Relaxed structures from a DFT study of a recoiling S atom in WS2; 2H polytype, bonded to 3 W, 150-atom cell at 0 K, at r2SCAN+rVV10's lattice, 104° from pointing at a bonded neighbour, on a line that passes 1.1 Å from the S atom 4.7 Å ahead

They can include metastable forms, forms that only their symmetry keeps from distorting, and reference structures, such as a clean host or a free molecule. Many lattices were held, and may come from another functional. Learned potentials proposed many of the starting structures, and made any amorphous part.

A supercell after a recoil (100 S and 50 W atoms), relaxed in r2SCAN:
150
Lattice="6.3462 5.4959 -12.4532 1.5865 8.2439 12.4532 15.8654 0 0" pbc="T T T"
S 11.093 6.37 -11.017
S 14.264 6.368 -11.006
S 17.433 6.378 -10.98
S 7.896 6.349 -10.936
S 20.597 6.325 -10.919
W 14.242 4.526 -9.452
W 17.354 4.52 -9.452
W 11.13 4.537 -9.449
W 9.522 7.315 -9.447
W 12.677 7.284 -9.449
W 15.834 7.278 -9.424
W 19.008 7.266 -9.382
W 22.187 7.258 -9.356
W 20.451 4.498 -9.336
W 8.026 4.596 -9.284
S 12.692 3.621 -7.871
S 15.787 3.603 -7.881
S 17.393 6.345 -7.859
S 11.112 6.38 -7.886
S 14.245 6.356 -7.881
S 9.674 3.635 -7.833
S 18.799 3.588 -7.85
S 20.58 6.337 -7.802
S 8.009 6.502 -7.832
S 7.163 4.086 -7.036
S 11.115 4.578 -4.663
S 14.302 4.567 -4.712
S 17.502 4.572 -4.713
S 12.693 7.31 -4.694
S 15.909 7.312 -4.716
S 19.169 7.311 -4.667
S 7.918 9.977 -4.655
S 11.099 10.042 -4.684
S 17.507 10.048 -4.699
S 20.705 9.983 -4.666
S 14.3 10.059 -4.708
S 4.86 4.653 -4.636
S 9.457 7.315 -4.617
S 7.975 4.686 -4.508
W 15.901 3.652 -3.16
W 14.311 6.4 -3.153
W 17.502 6.398 -3.152
W 15.9 9.141 -3.156
W 3.216 3.669 -3.138
W 6.388 3.691 -3.059
W 9.564 3.666 -3.06
W 12.727 3.654 -3.134
W 11.124 6.404 -3.102
W 9.521 9.141 -3.086
W 12.714 9.144 -3.141
W 19.094 9.131 -3.119
W 4.861 6.446 -3.046
W 7.916 6.461 -2.973
W 6.375 9.072 -3.048
S 3.192 1.824 -1.589
S 6.371 1.812 -1.552
S 12.734 1.81 -1.586
S 15.896 1.817 -1.602
S 14.325 4.568 -1.592
S 17.48 4.568 -1.596
S 12.739 7.319 -1.576
S 15.903 7.31 -1.598
S 19.069 7.301 -1.553
S 11.141 10.074 -1.569
S 14.311 10.057 -1.593
S 17.479 10.055 -1.588
S 9.561 1.8 -1.549
S 4.769 4.592 -1.529
S 7.98 4.587 -1.465
S 11.171 4.573 -1.54
S 9.565 7.327 -1.492
S 7.934 10.079 -1.535
S 20.665 10.067 -1.55
S 6.355 7.336 -1.422
S 4.692 6.341 1.449
S 14.256 11.828 1.446
S 17.389 11.831 1.437
S 3.124 3.63 1.451
S 6.33 3.622 1.453
S 9.507 3.622 1.485
S 12.663 3.605 1.516
S 15.812 3.58 1.518
S 14.224 6.342 1.513
S 17.38 6.341 1.481
S 7.925 6.361 1.486
S 11.071 6.363 1.523
S 6.28 9.081 1.486
S 9.464 9.123 1.546
S 12.625 9.099 1.521
S 15.8 9.076 1.477
S 18.967 9.081 1.466
S 20.556 11.833 1.475
S 11.066 11.852 1.52
S 7.917 11.857 1.739
W 4.723 4.52 3.01
W 7.905 4.524 3.035
W 17.411 4.52 3.046
W 6.275 7.219 3.013
W 18.974 7.25 3.028
W 14.241 10.017 3.043
W 17.384 10.007 3.021
W 20.532 9.988 3.035
W 11.073 4.523 3.072
W 14.239 4.517 3.08
W 9.483 7.277 3.082
W 12.653 7.268 3.083
W 15.814 7.261 3.058
W 7.806 9.91 3.125
W 11.068 10.035 3.104
S 3.161 3.626 4.587
S 6.312 3.606 4.578
S 9.475 3.599 4.609
S 12.652 3.598 4.638
S 15.837 3.61 4.635
S 4.695 6.321 4.582
S 7.876 6.337 4.604
S 11.065 6.35 4.642
S 17.409 6.344 4.61
S 14.244 6.351 4.639
S 6.187 8.939 4.61
S 12.672 9.106 4.636
S 15.821 9.103 4.606
S 18.953 9.078 4.59
S 9.467 9.104 4.66
S 7.117 11.404 4.897
S 3.192 7.297 7.742
S 12.724 7.307 7.749
S 15.891 7.297 7.739
S 4.805 10.079 7.749
S 17.482 10.06 7.733
S 6.371 7.321 7.753
S 9.548 7.327 7.758
S 7.975 10.108 7.801
S 11.125 10.1 7.785
S 14.298 10.067 7.75
W 1.603 6.384 9.309
W 4.78 6.396 9.309
W 7.959 6.397 9.307
W 11.139 6.392 9.307
W 14.316 6.383 9.308
W 3.203 9.145 9.295
W 12.722 9.144 9.317
W 15.895 9.14 9.296
W 6.376 9.155 9.32
W 9.553 9.154 9.335
S 3.191 7.317 10.861
S 6.37 7.312 10.866
S 9.548 7.302 10.87
S 12.727 7.303 10.866
S 15.893 7.314 10.862
